Calculated properties

When YRu3SnSi [P-6m2, hexagonal] ((0001)-plane biaxial strain: +3.6%) is calculated with r2SCAN, the DOS spin polarization near E_F is -42.51 % and the largest single-site spin moment (m_max) is 0.503 μ_B. We ran LDA on Ti3V3C4 [P3m1] and found that its DOS spin polarization near E_F is 14.83 %. When CeCuSn [P6_3mc, hexagonal] (with the lattice vectors of CeAgSn) is calculated with PBEsol, the DOS spin polarization near E_F is 89.92 % and the largest single-site spin moment (m_max) is 0.826 μ_B. We ran PBE on a 2D slab of CoSb2Te4 (biaxially strained in plane by +0.75%) and found that its DOS spin polarization near E_F is 66.62 %, its largest single-site spin moment (m_max) is 0.931 μ_B, its elastic strain energy is 0.852 meV atom⁻¹ and its mean normal membrane stress (tension positive) is 0.841 N/m. When Cs2NaCoF6 [Fm-3m, cubic] (uniaxial [111] strain of -0.5%) is calculated with PBEsol, the DOS spin polarization near E_F is -100 %, the largest single-site spin moment (m_max) is 3.085 μ_B, the elastic strain energy is 0.053 meV atom⁻¹ and the axial stress under uniaxial loading (tensile positive) is -0.292 GPa. When CuIn2SnO6 [P-6m2, hexagonal] (with the lattice vectors of CdIn2SnO6) is calculated with r2SCAN (remark: doubtful), the DOS spin polarization near E_F is -55.68 %. When W4CrN5 [I4/m, tetragonal] (3 GPa) is calculated with vdW-DF2 (remark: doubtful), the DOS spin polarization near E_F is 20.51 %. We ran PW91 on MnFePt6 [Fm-3m, cubic] and found that its DOS spin polarization near E_F is -9.18 % and its largest single-site spin moment (m_max) is 3.685 μ_B. When TiVO4 [Imm2] is calculated with r2SCAN (remark: doubtful: differences from other cells or methods may come from unequal k-meshes, smearings or other settings), the DOS spin polarization near E_F is 99.99 %. We ran PBEsol on TiSi2C2Sn [P3m1, trigonal] (8 GPa) (remark: doubtful) and found that its DOS spin polarization near E_F is 25.51 %. We ran PBEsol on VIr2NbO8 [Pm, monoclinic] and found that its DOS spin polarization near E_F is 31.91 % and its largest single-site spin moment (m_max) is 0.917 μ_B. We ran PBE on FeCl2 [P4_2/mnm, tetragonal] ((001)-plane biaxial strain: -2.4%) (remark: not the ground state) and found that its DOS spin polarization near E_F is -100 %, its largest single-site spin moment (m_max) is 3.490 μ_B and its average of the two in-plane principal stresses (tension taken as positive) is -1.560 GPa. Experiment gives unstrained FeCl2 (hexagonal, R-3m) an ordered moment of 4.4 μB (for Fe, neutron diffraction).